Calculated properties

SnGe5Se5Te (P3m1), neutral Ge-on-Te antisite, 48-atom cell, from the pure elements / optPBE-vdW (remark: doubtful: it includes the strain energy of another functional's geometry) / formation energy E_f 0.83 eV
yttrium zinc rhodium germanide YZnRhGe₂ (I4̄m2), neutral missing Rh atom (V_Rh), 25-atom cell, μi = μi(pure element) / r²SCAN / formation energy E_f 1.38 eV
actinium cobalt chloride Ac₄CoCl₅ (C2/m), neutral missing Ac atom (V_Ac) (6-fold site), 30-atom cell, μi = μi(pure element) / r2SCAN+rVV10 (remark: doubtful: it includes the strain energy of another functional's geometry) / formation energy E_f 3.34 eV
iron silver copper oxide FeAgCuO₄ (Imma), neutral missing Ag atom (V_Ag), 28-atom cell, μi = μi(pure element) / GGA-PBEsol / formation energy E_f 0.73 eV